* Mn₂Ti₂O₅Br₂ in I4/mmm: r²SCAN+U+rVV10 shortest Ti–O distance 1.80 angstrom, shortest Mn–O distance 2.25 angstrom, shortest Mn–Br distance 2.94 angstrom